DFT (LDA) run on ordered Mg0.5Cd0.25Zn0.25O (space group P3m1, No. 156), (11-20) slab, 8.3 Å film finished: computed E_g (direct) = 1.364 eV
DFT (PBEsol) run on MgLa2SnO6 (space group R-3), (11-20) surface, 11.4 Å film finished: valence band maximum below the vacuum level = 6.0 eV
r²SCAN+D3(BJ) run on MoReSe4 (space group Cm, No. 8), two-dimensional crystal, 2 layers finished: work function φ = 4.3 eV
LAK run on PdGaO2 (space group P63/mmc, No. 194), neutral H_i center, 32-atom cell finished: density of electronic states g(E) within roughly 0.4 eV on either side of the Fermi level = 0.146 states/eV per atom
r²SCAN+D3(BJ)-ATM run on ordered Cd0.4Zn0.6S0.4Te0.6 (space group Cm, No. 8), Ga_Cd center (next to 4 Te), 1 in 6 (remark: doubtful: the moment doesn't fit the electron count, so bands are partly filled on this k-mesh) finished: net spin magnetic moment per cell = 0.778 μ_B, maximum spin magnetic moment on a single atom = 0.174 μ_B
DFT (r2SCAN) run on Hf4AuZnN2 (space group P-6m2), (11-20) surface, 6.4 Å film finished: work function φ = 3.3 eV
hybrid DFT (HSE06) run on Ga5Al2P3Sb4 (space group Cm, No. 8) finished: computed energy separation between the highest filled and lowest empty states = 0.194 eV
evGW0@r²SCAN run on Sr2ZnO3 (space group Immm) finished: computed width of the largest electronic gap close to E_F = 2.533 eV, computed energy separation between the highest filled and lowest empty states = 2.533 eV